Calculated properties

[VASP (PBEsol)] ZnSe, doped with 10^19.4 cm⁻³ N, grown at 300 °C with anion share 0.31 and 10^0 bar of hydrogen (remark: an upper limit): log₁₀ of the charge carried by compensating defects in e per cm³ = 12
[HSE (25% exact exchange in Si, 33% in Ge) defect energies with mass action] as-grown Ge:Ga (Ga concentration 10^20.03 cm⁻³, growth at 850 °C) (remark: an upper limit): log₁₀ of the charge carried by compensating defects in e per cm³ = 12
[HSE (33% exact exchange) defect energies in mass action] GaAs–33% AlAs solid solution with 10^17.53 cm⁻³ Be doping, grown at 600 °C (anion share 0.42) (remark: an upper limit): log₁₀ of the charge carried by compensating defects in e per cm³ = 12
[our DFT code (r²SCAN)] MgTe, doped with 10^19.4 cm⁻³ N, grown at 300 °C with anion share 0.7 and 10^0 bar of hydrogen (remark: an upper limit): log₁₀ of the charge carried by compensating defects in e per cm³ = 12
[HSE06 defect energies in mass action] aluminum-doped 4H-SiC with a doping concentration of 10^17.7 cm⁻³, annealed at 1200 °C after growth at 1550 °C, an anion share of 1 and a hydrogen pressure of 10^−1 bar (remark: hydrogen from H2 or its compound with the anion, whichever gives it the lower chemical potential; an upper limit): log₁₀ of the charge carried by compensating defects in e per cm³ = 12
[HSE (25% exact exchange, 33% in cubic BN) defect energies in mass action] BAs (dopant: Be, doping density: 10^18.75/cm³, growth: 900 °C at anion share 0.5) (remark: an upper limit): log₁₀ of the charge carried by compensating defects in e per cm³ = 12
[our DFT code (r²SCAN)] WSe2 (dopant: Nb, doping density: 10^20.55/cm³, growth: 1100 °C at anion share 0.52) (remark: an upper limit): log₁₀ of the charge carried by compensating defects in e per cm³ = 12
[our DFT code (r²SCAN)] WSe2, doped with 10^18.9 cm⁻³ As, grown at 1025 °C with anion share 0.25 (remark: an upper limit): log₁₀ of the charge carried by compensating defects in e per cm³ = 12
[VASP (PBEsol with hybrid band edges)] magnesium-doped CuAlS2 with a dopant concentration of 10^15 cm⁻³, grown at 350 °C with anion and copper shares of 1 and 0.86 respectively: log₁₀ of the charge carried by compensating defects in e per cm³ = 15.41, supersaturation of the dopant = -0.539 eV
[VASP (PBEsol)] diamond (C) doped with boron to 10^19.65 cm⁻³ at a growth temperature of 1700 °C (remark: an upper limit): log₁₀ of the charge carried by compensating defects in e per cm³ = 12
[our DFT code (r²SCAN)] GaP, doped with 10^17.7 cm⁻³ Be, grown at 850 °C with anion share 0.45 and 10^−1 bar of hydrogen, annealed at 550 °C (remark: an upper limit): log₁₀ of the charge carried by compensating defects in e per cm³ = 12
[our DFT code (r²SCAN)] GaAs, doped with 10^17 cm⁻³ Be, grown at 750 °C with anion share 0 (remark: an upper limit): log₁₀ of the charge carried by compensating defects in e per cm³ = 12
[VASP (PBEsol with hybrid band edges)] SnSe, doped with 10^16.3 cm⁻³ Na, grown at 300 °C with anion share 1 (remark: an upper limit): log₁₀ of the charge carried by compensating defects in e per cm³ = 12
[VASP (PBEsol with hybrid band edges)] magnesium-doped CuGaO2 with a dopant concentration of 10^18 cm⁻³, grown at 570 °C with anion and copper shares of 1 and 1 respectively: log₁₀ of the charge carried by compensating defects in e per cm³ = 18.7
[VASP (PBEsol)] WS2, doped with 10^15.3 cm⁻³ Nb, grown at 675 °C with anion share 0.6 and 10^−0.5 bar of hydrogen, annealed at 650 °C (remark: hydrogen from H2 or its compound with the anion, whichever gives it the lower chemical potential; an upper limit): log₁₀ of the charge carried by compensating defects in e per cm³ = 12
[our DFT code (r²SCAN)] beryllium-doped c-BN with a doping level of 10^18.4/cm³, grown in a hydrogen ambient at 10^0 bar (T_growth = 1700 °C, anion share = 1) (remark: hydrogen from H2 or its compound with the anion, whichever gives it the lower chemical potential; an upper limit): log₁₀ of the charge carried by compensating defects in e per cm³ = 12
[VASP (PBEsol with hybrid band edges)] magnesium-doped CuAlO2 with a dopant concentration of 10^16.6 cm⁻³, grown at 700 °C with anion and copper shares of 1 and 1 respectively: log₁₀ of the charge carried by compensating defects in e per cm³ = 16.12, solid solubility as log10(atoms/cm³) = 19.50, supersaturation of the dopant = -0.643 eV
[HSE (33% exact exchange) defect energies with PBEsol corrections in mass action] InAs with 47% GaAs, doped with 10^16.1 cm⁻³ Zn, grown at 750 °C with anion share 0.2 and 10^−1 bar of hydrogen, annealed at 400 °C (remark: an upper limit): log₁₀ of the charge carried by compensating defects in e per cm³ = 12
[VASP (PBEsol)] GaSb, doped with 10^18.16 cm⁻³ Zn, grown at 400 °C with anion share 0.62 (remark: an upper limit): log₁₀ of the charge carried by compensating defects in e per cm³ = 12
[our DFT code (r²SCAN)] magnesium-doped CuInSe2 with a dopant concentration of 10^20 cm⁻³, grown at 950 °C with anion and copper shares of 0.95 and 1 respectively: log₁₀ of the charge carried by compensating defects in e per cm³ = 19.55, supersaturation of the dopant = -0.325 eV
[our DFT code (r²SCAN)] germanium grown at 610 °C under a hydrogen partial pressure of 10^0 bar with gallium and tin concentrations of 10^19.4 and 10^20 cm⁻³ respectively (remark: an upper limit): log₁₀ of the charge carried by compensating defects in e per cm³ = 12
[our DFT code (r²SCAN)] germanium–silicon with 35% silicon content, grown at 750 °C and doped with gallium to 10^20.12 atoms/cm³ and tin to 10^20 atoms/cm³ (remark: an upper limit): log₁₀ of the charge carried by compensating defects in e per cm³ = 12
[our DFT code (r²SCAN)] GaSe (dopant: As, doping density: 10^15.3/cm³, growth: 600 °C at anion share 1) (remark: an upper limit): log₁₀ of the charge carried by compensating defects in e per cm³ = 12
[HSE (25% exact exchange in Si, 33% in Ge) defect energies with mass action] 10^19 cm⁻³ Ga-doped Ge–25 at.% Si grown at a temperature of 900 °C (remark: an upper limit): log₁₀ of the charge carried by compensating defects in e per cm³ = 12